First-principles data

Formula  Space group  Case  Method  Remark  Result
WSe2  P63/mmc  2H polytype, in shear on (10-10) along [-12-10], other stresses relaxed  r²SCAN+rVV10  -  ε⊥ (normal to the slip plane) at shear strain γ = 21% 4.4 %; ε⊥ (normal to the slip plane) at shear strain γ = 24.5% 5.6 %
cubic CoSi  P213  B20 structure, in shear on (001) along [010], other stresses relaxed  r2SCAN  -  ε⊥ (normal to the slip plane) at shear strain γ = 1.4% 0.0 %; ε⊥ (normal to the slip plane) at shear strain γ = 3.5% 0.1 %; ε⊥ (normal to the slip plane) at shear strain γ = 7% 0.4 %; ε⊥ (normal to the slip plane) at shear strain γ = 10.5% 0.9 %; ε⊥ (normal to the slip plane) at shear strain γ = 14% 1.6 %; ε⊥ (normal to the slip plane) at shear strain γ = 15.8% 2.0 %
hexagonal C  P63/mmc  graphitic structure, in shear on (10-10) along [-12-10], other stresses relaxed  r²SCAN+rVV10  past the first instability in r2SCAN+rVV10  ε⊥ (normal to the slip plane) at shear strain γ = 1.4% 0.0 %; ε⊥ (normal to the slip plane) at shear strain γ = 3.5% 0.1 %; ε⊥ (normal to the slip plane) at shear strain γ = 7% 0.3 %; ε⊥ (normal to the slip plane) at shear strain γ = 10.5% 0.6 %; ε⊥ (normal to the slip plane) at shear strain γ = 14% 1.0 %; ε⊥ (normal to the slip plane) at shear strain γ = 17.5% 1.7 %
orthorhombic NiGe  Pnma  MnP-type structure, axes b < a < c, in shear on (010) along [001], other stresses relaxed  r2SCAN  -  ε⊥ (normal to the slip plane) at shear strain γ = 1.4% 0.0 %; ε⊥ (normal to the slip plane) at shear strain γ = 3.5% 0.2 %; ε⊥ (normal to the slip plane) at shear strain γ = 7% 0.9 %; ε⊥ (normal to the slip plane) at shear strain γ = 8.8% 1.1 %; ε⊥ (normal to the slip plane) at shear strain γ = 9.2% 1.2 %; ε⊥ (normal to the slip plane) at shear strain γ = 9.6% 1.2 %
Ru  Fm-3m  in shear on (111) along [-1-12], other stresses relaxed  r2SCAN  past the first instability in r2SCAN  ε⊥ (normal to the slip plane) at shear strain γ = 28% 4.4 %
cubic ZnSe  F-43m  in shear on (111) along [11-2], other stresses relaxed  r2SCAN  -  ε⊥ (normal to the slip plane) at shear strain γ = 1.4% 0.0 %; ε⊥ (normal to the slip plane) at shear strain γ = 3.5% 0.0 %; ε⊥ (normal to the slip plane) at shear strain γ = 7% 0.0 %; ε⊥ (normal to the slip plane) at shear strain γ = 10.5% 0.0 %; ε⊥ (normal to the slip plane) at shear strain γ = 14% -0.1 %; ε⊥ (normal to the slip plane) at shear strain γ = 17.5% -0.2 %
TiAl3  I4/mmm  D022 structure, in shear on (010) along [100], other stresses relaxed  r2SCAN  -  ε⊥ (normal to the slip plane) at shear strain γ = 1.4% 0.0 %; ε⊥ (normal to the slip plane) at shear strain γ = 3.5% 0.2 %; ε⊥ (normal to the slip plane) at shear strain γ = 7% 0.9 %; ε⊥ (normal to the slip plane) at shear strain γ = 10.5% 1.9 %; ε⊥ (normal to the slip plane) at shear strain γ = 14% 3.3 %; ε⊥ (normal to the slip plane) at shear strain γ = 17.5% 5.0 %
tetragonal BaTiO3  P4mm  tetragonal perovskite structure, in shear on (010) along [101], other stresses relaxed  r2SCAN  in r2SCAN the structure is unstable, or nearly so, even before it's strained; the structure may change to another form before the highest stress  ε⊥ (normal to the slip plane) at shear strain γ = 31.5% 33.2 %; ε⊥ (normal to the slip plane) at shear strain γ = 35% 35.7 %; ε⊥ (normal to the slip plane) at shear strain γ = 35.9% 36.4 %
hexagonal Co  P63/mmc  in shear on (0001) along [1-100], other stresses relaxed  PBEsol  -  ε⊥ (normal to the slip plane) at shear strain γ = 1.4% 0.0 %; ε⊥ (normal to the slip plane) at shear strain γ = 3.5% 0.1 %; ε⊥ (normal to the slip plane) at shear strain γ = 7% 0.3 %; ε⊥ (normal to the slip plane) at shear strain γ = 8.8% 0.5 %; ε⊥ (normal to the slip plane) at shear strain γ = 9.4% 0.5 %; ε⊥ (normal to the slip plane) at shear strain γ = 10.5% 0.6 %
IrAl3  P63/mmc  Na3As-type structure, in shear on (01-10) along [2-1-10], other stresses relaxed  r2SCAN  -  ε⊥ (normal to the slip plane) at shear strain γ = 1.4% 0.0 %; ε⊥ (normal to the slip plane) at shear strain γ = 3.5% 0.1 %; ε⊥ (normal to the slip plane) at shear strain γ = 7% 0.1 %; ε⊥ (normal to the slip plane) at shear strain γ = 10.5% -0.3 %; ε⊥ (normal to the slip plane) at shear strain γ = 14% -0.5 %; ε⊥ (normal to the slip plane) at shear strain γ = 17.5% -0.6 %
GaAs  F-43m  ordered substitutional alloy with Si occupying 1/8 of the Ga sites, neutral Ga7SiAs8 cell of symmetry F-43m, in shear on (111) along [11-2], other stresses relaxed  r2SCAN  -  ε⊥ (normal to the slip plane) at shear strain γ = 42% -1.5 %; ε⊥ (normal to the slip plane) at shear strain γ = 43.8% -1.8 %; ε⊥ (normal to the slip plane) at shear strain γ = 44.6% -1.8 %
Ag  Fm-3m  in shear on (001) along [110], other stresses relaxed  r2SCAN  -  ε⊥ (normal to the slip plane) at shear strain γ = 1.4% 0.0 %; ε⊥ (normal to the slip plane) at shear strain γ = 3.5% 0.5 %; ε⊥ (normal to the slip plane) at shear strain γ = 7% 1.6 %; ε⊥ (normal to the slip plane) at shear strain γ = 10.5% 3.0 %
CoSi2  Fm-3m  fluorite-type structure, in shear on (111) along [11-2], other stresses relaxed  r2SCAN  past the first instability in r2SCAN  ε⊥ (normal to the slip plane) at shear strain γ = 21% -1.8 %; ε⊥ (normal to the slip plane) at shear strain γ = 24.5% -2.7 %; ε⊥ (normal to the slip plane) at shear strain γ = 28% -3.1 %; ε⊥ (normal to the slip plane) at shear strain γ = 31.5% -2.8 %; ε⊥ (normal to the slip plane) at shear strain γ = 33.2% -2.3 %; ε⊥ (normal to the slip plane) at shear strain γ = 35% -1.6 %